When an extra Na atom in amorphous Ga2O3 (charge +1, mean over cells) is calculated with r2SCAN meta-GGA (remark: a learned potential made the glass), the Bader charge of Na in the initial-state minimum before the hop is 0.89 e, the net magnetic moment (spin) before the hop is 0 μB, the minimum Na–neighbour separation at the beginning of the migration path is 2.21 Å and the glass strain energy at the initial minimum of the migration path is 0.53 eV.
We ran r2SCAN meta-GGA on an interstitial Na in OSG (SiCOH) (a quarter of bridging linkages CH2) (net charge +1, mean of the cells) (remark: the glass is a bond-switching model) and found that its Bader charge of sodium (Na) at the saddle point of the diffusion hop is 0.92 e, its total magnetic moment at the transition state of migration is 0 μB, its distance between Na and the closest neighboring atom in the activated state of migration is 2.35 Å and its E_strain(TS) of the amorphous host, migration is 0.43 eV.
We ran r2SCAN meta-GGA on Na diffusing by the vacancy mechanism in tetragonal Al3 Ti1 [I4/mmm, No. 139] (on the Al sublattice, in a pair with one Al vacancy) and found that its Bader charge of Na in the lowest-energy configuration is 0.71 e, its m_Na, lowest-energy state is 0.0 μB, its defect-induced volume change upon relaxation, lowest-energy state is 6.4 Å³, its closest Na-Ti contact in the lowest-energy structure is 2.81 Å and its closest Na-Al contact in the lowest-energy structure is 2.89 Å.
We ran r²SCAN+rVV10 on single Na atom on freestanding graphene with an alternating N/O-substituted divacancy of 4 rim atoms (as adsorbed) and found that its net atomic charge of Na from Bader analysis is 0.90 e, its Hirshfeld moment on Na is 0.00 μB, its net spin magnetization is 0 μB, its shortest Na–N distance d_min is 2.26 Å and its shortest Na–O distance d_min is 2.28 Å.
When Na on Ta's site in amorphous Ta4N5 (mean over sites) is calculated with r2SCAN meta-GGA (remark: a learned potential made the glass), the net atomic charge of Na from Bader analysis is 0.82 e, the V_Bader(Na) is 7.1 Å³, the magnetic moment on Na is 0.0 μB and the nearest-neighbour distance from Na is 2.19 Å.
We ran r2SCAN meta-GGA on amorphous CaMgSi2O6 with one added Na atom (net charge +1, mean of the cells) (remark: a learned potential made the glass) and found that its Bader charge of Na in the initial-state minimum before the hop is 0.89 e, its net magnetic moment (spin) before the hop is 0 μB, its minimum Na–neighbour separation at the beginning of the migration path is 2.24 Å and its glass strain energy at the initial minimum of the migration path is 0.74 eV.
When Na on Ta's site in amorphous Ta50Si20N30 (mean over sites) is calculated with r2SCAN meta-GGA (remark: a learned potential made the glass), the net atomic charge of Na from Bader analysis is 0.79 e, the V_Bader(Na) is 7.0 Å³, the magnetic moment on Na is 0.0 μB and the nearest-neighbour distance from Na is 2.27 Å.
When sodium interstitial at an intrinsic-type stacking fault with (111) fault plane in cubic Ga1 Sb1 [F-43m, No. 216] (in the q = +1 charge state) is calculated with r2SCAN meta-GGA, the sodium Bader net charge at the most energetically favourable site within the fault is 0.82 e, the dNN(Na), lowest-energy fault site is 2.895 Å, the sodium Bader net charge away from the fault (bulk-like site) is 0.80 e and the dNN(Na) far from the fault is 2.798 Å.
When amorphous SiO2 with one added Na atom (net charge +1, mean of the cells) is calculated with r2SCAN meta-GGA (remark: a learned potential made the glass), the Bader charge of Na in the initial-state minimum before the hop is 0.92 e, the net magnetic moment (spin) before the hop is 0 μB, the minimum Na–neighbour separation at the beginning of the migration path is 2.41 Å and the glass strain energy at the initial minimum of the migration path is 0.35 eV.
We ran r2SCAN meta-GGA on a substitutional Na atom in cubic Cu [Fm-3m, No. 225] and found that its q_Bader(Na) is 0.74 e, its magnetic moment on the Na atom is 0.0 μB, its relaxation volume is 7.3 Å³ and its closest Na-Cu contact is 2.61 Å.
We ran r2SCAN meta-GGA on Na at an interstitial site in cubic N1 Zr1 [Fm-3m, No. 225] and found that its q_Bader(Na) is 0.73 e, its magnetic moment on the Na atom is 0.0 μB, its relaxation volume is 16.2 Å³, its closest Na-N contact is 2.08 Å and its closest Na-Zr contact is 2.33 Å.
We ran rev-vdW-DF2 on one sodium atom on an unsupported 1H-phase TaS2 monolayer with one sulfur vacancy on the upper side (landing site when arriving from above) and found that its net atomic charge of Na from Bader analysis is 0.89 e, its Hirshfeld moment on Na is 0.00 μB, its net spin magnetization is 0 μB and its shortest Na–S distance d_min is 2.79 Å.
When Na migration by the vacancy mechanism in Al3Sc [Pm-3m] (on Al's site, paired with a vacancy of Al) is calculated with r2SCAN meta-GGA, the Bader charge on Na at the saddle point is 0.70 e, the m_Na at the TS is 0.0 μB, the relaxation volume ΔV_rel at the transition state is 12.3 Å³, the shortest Na-Al interatomic distance at the saddle point is 2.90 Å and the shortest Na-Sc interatomic distance at the saddle point is 2.94 Å.
We ran r²SCAN+rVV10 on one Na atom on free-standing monolayer GaSe with one Se vacancy in the upper face (where it lands from below) and found that its net atomic charge of Na from Bader analysis is 0.89 e, its Hirshfeld moment on Na is 0.00 μB, its net spin magnetization is 1 μB and its shortest Na–Se distance d_min is 2.87 Å.
When one Na atom on freestanding single-layer h-BN with an isolated N monovacancy (landing site when arriving from above) is calculated with r²SCAN+rVV10, the net atomic charge of Na from Bader analysis is 0.83 e, the Hirshfeld moment on Na is 0.00 μB, the net spin magnetization is 0 μB and the shortest Na–B distance d_min is 2.70 Å.
When interstitial Na at the intrinsic stacking fault on (111) in ZnSe [F-43m] (charge +1) is calculated with r2SCAN meta-GGA, the sodium Bader net charge at the most energetically favourable site within the fault is 0.82 e, the dNN(Na), lowest-energy fault site is 2.747 Å, the sodium Bader net charge away from the fault (bulk-like site) is 0.81 e and the dNN(Na) far from the fault is 2.688 Å.